compound & system & theory & remark & ¹⁷O C_Q [MHz] \\
\hline
glassy InGaZnO$_4$ & O atom (bonded to 1 In, 1 Ga and 2 Zn; 2.60 Å from the defect) at interstitial H (charge +1; as a hydroxyl; nearest metals Zn at 2.5 Å, Ga at 2.5 Å, In at 2.6 Å, Zn at 2.6 Å and In at 2.9 Å) & HSE06 on r2SCAN geometries & such values missed their lab check; a learned potential made the glass; includes a lasting rearrangement of the glass & 2.10 \\